First-principles data

crystal & space group & system & method & result \\
\hline
Ir2InGa & P4/mmm & (110) surface, 12.6 Å film & OFR2 & vacuum work function 4.78 eV \\
VMo2TiS8 & P3m1, trigonal & Ta_Mo (site 1 of 2), 1 of 6 replaced & rVV10 & energy of substitution -0.55 eV \\